crystal & case & functional & remark & log10 of the rate constant of the reaction from the adsorbed state in s⁻¹ (400 °C) \\
\hline
non-crystalline Si₃N₄ with 4.3 surface NH₂ and 4.3 surface NH per square nanometer & reaction [C2H3O2]* + MoOF4 → F* + [C2H3O2]MoOF3 at a full inhibitor layer of acetic acid (bound by AcOH + NH2* → C2H3O2* + NH3; 4.3 per nm²), less one molecule per cell,, A = 1.16 nm², P = 10 Pa & transition-state theory on HSE06-D3(BJ)//r2SCAN+rVV10 & not checked against measurements; from a constrained structure, not a true saddle; its edge-sharing tetrahedra may be unusually reactive; one patch of a glass that a learned potential made; the slab has a lower form; with estimated vibrations & -1.8 \\